Within a mean-field microkinetic model on r2SCAN+rVV10//rev-vdW-DF2 (worse than guessing on published processes), thermal ALD of CuAl2 on Al/Cu-terminated θ-CuAl2(101) from Cu(dmap)2, then Al(N(CH3)2)3, then H2 (doses: 10 Pa for 2 s then 100 Pa for 10 s then 100 Pa for 10 s, with 5 s purges, dmap: 1-dimethylamino-2-propoxide) (remark: this model missed its lab check; the precursor already loosens a ligand as it lands; the model has no sink for the precursor's carbon, so any that stays limits growth; saturation is unsure, as dense layers rebuild the surface; no growth of CuAl2, with solid Al2O3 favoured; that may be false, as this functional puts deposition too far uphill; the co-reactant alone keeps depositing its own metal; not yet steady) is found to have a net growth per cycle of aluminum at a deposition temperature of 400 °C of 0.10 atoms/nm² and a net growth per cycle of copper at a deposition temperature of 400 °C of 0.099 atoms/nm².

NiAl-on-NiAl(100) thermal ALD (Al termination, (TMEDA)NiCl2 first, AlH(CH3)2 second) (doses: 10 Pa for 2 s then 100 Pa for 10 s, with 5 s purges, tmeda: tetramethylethylenediamine) was studied in a mean-field microkinetic model on r2SCAN+rVV10//rev-vdW-DF2 (worse than guessing on published processes) (remark: this model missed its lab check; growth from the precursor alone may be false; the precursor already loosens a ligand as it lands; the model has no sink for the precursor's carbon, so any that stays limits growth; the precursor may be bound too weakly, as this method favours another spin; saturation is unsure, as dense layers rebuild the surface; the cycles deposit an excess of the co-reactant's metal, with solid Al4C3 favoured; the co-reactant alone keeps depositing its own metal), where its net growth per cycle of aluminum at a deposition temperature of 300 °C equals 140000 atoms/nm² and its net growth per cycle of nickel at a deposition temperature of 300 °C equals 0.087 atoms/nm².